Simulation summary

At the HSE06 on r²SCAN geometries level, an In atom (bonded to 5 O; to 6 O without the defect; 3.52 Å from the defect) at an O vacancy holding one H (charge -1; as H on metal; the missing O was bonded to 2 In and 1 Ga; nearest metals Ga at 1.7 Å, In at 1.8 Å, In at 2.2 Å, Ga at 3.3 Å and Zn at 3.5 Å) in InGaZnO4 (amorphous, quench rate = 3 K/ps) (remark: such values missed their lab check, which had only other elements; a learned potential made the glass; it may ionize in a larger cell; metals trap two of the electrons, and in HSE06 such forms are almost never as stable as charge +1) shows an indium-115 quadrupolar coupling C_Q of 212 MHz.